r²SCAN+rVV10 predicts that a MgO/BeO superlattice (rock salt, (110) orientation) (7 and 1 cation planes in turn, stress-free, space group Pm, pseudocubic axes a ≤ b) (remark: this method missed its lab check) has a soft-mode share of the ionic permittivity along a of 0.12 and a soft-mode share of the ionic permittivity along b of 0.12.

r²SCAN+rVV10 gives perovskite PbZrO3 (stress-free, space group R3c, pseudocubic axes a ≤ b ≤ c) (remark: this method missed its lab check; the cell is polar, so this may be a frozen ferroelectric's response) a soft-mode share of the ionic permittivity along a of 0.21 and a soft-mode share of the ionic permittivity along b of 0.21.